orthorhombic strontium zirconium oxide (SrZrO<sub>3</sub>) in Pnma by HSE06 => computed band gap 5.34 eV
Ga3AsSe3 in Cm by HSE06 => computed band gap 1.31 eV; vs experiment: Ga2.25As0.75Se2.25 (alloy, sphalerite, F-43m): band gap = 1.7 eV (conductivity and Hall vs temperature)